Calculated properties

With r2SCAN+rVV10//rev-vdW-DF2, we obtain for the splitting of surface-bound OH into hydrogen and oxygen adatoms on the (211) face of rhodium precovered with 7.5 carbon atoms per square nanometer (simulation cell of 1.07 nm² in the surface plane) (remark: not checked against measurements; the surface itself rearranges; the search may have missed a lower arrangement of the layer; may include a further rebuilding of the surface; the slab's lower magnetic state isn't used) a reaction energy (each species adsorbed separately) of 0.02 eV.
Calculations on HCOOH* → COOH* + H* on Ir(111) at a MeCp precoverage of 1.9 nm⁻² (simulation cell of 1.61 nm² in the surface plane) with RPBE//rev-vdW-DF2 (remark: not checked against measurements) yield a reaction energy (each species adsorbed separately) of -0.62 eV.